Simulation summary

H at the 52.2° Σ75 (3 -4 0)/(2 -11 10) asymmetric GB in bcc W, lowest arrangement found, 2.66 solute atoms per nm² by DFT (r2SCAN) (remark: not checked against measurements) -> segregation energy from its most stable site in bulk W (negative if bound) (mean per solute atom) -1.13 eV